Simulation summary

| formula | system | functional | remark | result |
|---|---|---|---|---|
| α-cristobalite SiO2(101) with a single-silanol density of 4.9 nm⁻² | band of the Zr-Cl stretch of Cl bonded to Zr (one mode per cell) at the reacting site after the step Hf-O-H* + ZrCl4 → Hf-O-ZrCl3* + HCl (earlier: HfCl4 binds at O-H and loses Cl as HCl, then H2O replaces the grafted group's Cl with OH, releasing HCl (three times)), cell covering 1.6 square nanometres | r²SCAN+rVV10 | the product may have lower forms | ⟨d⟩ of the stretching bonds 2.428 Å; bond-parallel Cartesian force constant k_∥ between the two bonded atoms 9.1 eV/Å² |
| a-HfO2 terminated by OH at an areal density of 6.7 nm⁻² | band of the O-H stretch of hydrogen-bonded OH bonded to two Hf (the lower in wavenumber of 2 such; one mode per cell) at the reacting site after the step O-HfCl3* + H2O → O-HfCl2(OH)* + HCl (earlier: HfCl4 binds at O-H and loses Cl as HCl), cell covering 1.2 square nanometres | rev-vdW-DF2 | one small patch, and a learned potential made the glass; the product may have lower forms | ⟨d⟩ of the stretching bonds 1.036 Å |
| β-Si3N4(10-10) with 4.5 NH2/nm² and 4.5 NH/nm² | band of the Si-N stretch of NH2 bonded to Si (3 modes per cell), cell covering 1.3 square nanometres | r²SCAN+rVV10 | - | ⟨d⟩ of the stretching bonds 1.729 Å; bond-parallel Cartesian force constant k_∥ between the two bonded atoms 19.8 eV/Å²; relative weight of the specified vibration in the band 67 % |